Formula; Space group; System; Theory; Surface energy [J/m²]
Ba2Pd3PtTl2In2 (1 1 3) surface; No. 115; -; DFT (r2SCAN); 0.72
ScTiCo2Si2; P21/c; (11-1) surface; DFT (r2SCAN); 2.10